Simulation summary

Task: estimate the r2SCAN+rVV10 result for antipolar orthorhombic (Pbca) ZrO2 with Ge on 3.12% of the cation sites and Sn on 3.12% of the cation sites (stress-free, one quasi-random Zr30GeSnO64 cell).
Answer: mean Bader charge of Ge 2.48 e, mean Bader charge of Zr 2.69 e, mean Bader charge of Sn 2.60 e and mean Bader charge of O -1.34 e

Q: What does binary-encounter-Bethe (BEB) theory on G0W0 levels//ωB97X-D3(BJ) give for gaseous Zn(OSiH3) (name: (siloxo)zinc) (remark: not checked against measurements)?
A: The total electron-impact ionization cross section at 70 eV is 8.86 Å², the total electron-impact ionization cross section at 100 eV is 8.79 Å², the total electron-impact ionization cross section at 200 eV is 7.42 Å², the total electron-impact ionization cross section at 500 eV is 4.75 Å² and the total electron-impact ionization cross section at 1000 eV is 3.03 Å².

Q: What does r2SCAN+rVV10 give for the band of the skeletal bend at N bonded to two C and Hf (mixed with the skeletal bend at Hf bonded to two N and two O; one mode per cell) at the reacting site before the step (O)2Hf(NEtMe)2* + H2O → (O)2Hf(NEtMe)(OH)* + HNEtMe (earlier: Hf(NEtMe)4 binds at O-H and loses NEtMe as HNEtMe, then the grafted group loses NEtMe as HNEtMe to another O-H) on a-SiO2 terminated by OH at an areal density of 4.1 nm⁻² (1.5 nm² supercell) (remark: not checked against measurements; one small patch, and a learned potential made the glass)?
A: The infrared intensity (per cell, field normal to the surface) is 5.5 km/mol.

Task: estimate the rev-vdW-DF2 result for CCHCHO* + O* -> CCHCO* + OH* on Pt (111) (remark: this method missed its lab check).
Answer: activation barrier from the separately adsorbed reactants 1.37 eV

Task: estimate the PBEsol at r2SCAN's lattice result for N on O's site next to N on O's site in rhombohedral LaAlO3 (space group R-3c) (charge +4, C1 symmetry) (remark: the structure may be metastable in r2SCAN).
Answer: bond length N-N (at the defect) 1.132 Å

Task: estimate the HSE06 on r2SCAN geometries result for Ti_In at the In core of the 90° Shockley partial dislocation in InP (space group F-43m, no. 216) (Burgers vector 1/6⟨112⟩, line along ⟨110⟩, glide plane (111), core structure: glide set, with the double-period reconstruction, one defect per 16.7 Å of line) (remark: not checked against measurements; includes the potential of a charged line, which depends on the cell).
Answer: transition level above the bulk valence band (+1/0, at the core) 1.06 eV

Task: estimate the LAK on r2SCAN geometries result for an O atom (bonded to 2 In and 2 Ga at 1.88 to 2.61 Å) in amorphous phase of In-Ga-Zn-O with 2:3:1 cation stoichiometry (defect-free, melt-quenched sample 7) (remark: such values missed their lab check; a learned potential made the glass).
Answer: quadrupole coupling C_Q of ¹⁷O 4.29 MHz

Task: estimate the rev-vdW-DF2 result for the dissociation of adsorbed (CH3)3CNH2 into adsorbed CH3C(CH2)(CH3)NH2 and H on I-precovered Mo(110) (5.3 I atoms per nm²) (1.12 nm² surface supercell).
Answer: C-H distance in the transition state (breaking bond) 1.60 Å, magnitude of the transition state's imaginary frequency (rigid slab) 948 cm-1, net Bader charge on the adsorbate in the transition state -0.40 e and zero-point correction to the forward barrier -0.18 eV